Task: estimate the HSE06 result for LaY3Lu4O12 in Pm.
Answer: computed band gap 6.30 eV